Calculated properties

Task: estimate the PBEsol result for Pb$_2$BeMgAs$_4$ (space group I$\bar{4}$).
Answer: bulk modulus B$_0$ 52 GPa

Q: What does PBEsol give for AlTl$_2$NaF$_6$ (space group Fm$\bar{3}$m)?
A: The bulk modulus B$_0$ is 52 GPa.

Q: What does PBEsol give for ZrNb5C6 (space group P4/mmm)?
A: The bulk modulus B$_0$ is 305 GPa.

Task: estimate the PBEsol result for LuSi2TaO8 (space group I-4).
Answer: bulk modulus B$_0$ 238 GPa

Task: estimate the PBEsol result for ScRhNi2 (space group P4/mmm).
Answer: bulk modulus B$_0$ 179 GPa

Task: estimate the PET-OMAD-S (machine-learned potential) result for Al$_3$P$_2$As (space group Pmm2).
Answer: bulk modulus B$_0$ 78 GPa

Q: What does PET-OMat-S (machine-learned potential) give for Cu$_2$Be (space group I4/mmm)?
A: The bulk modulus B$_0$ is 144 GPa.

Q: What does PET-OMAD-S+D3(BJ) (machine-learned potential) give for SnGe$_5$N$_8$ (space group Pm)?
A: The bulk modulus B$_0$ is 133 GPa.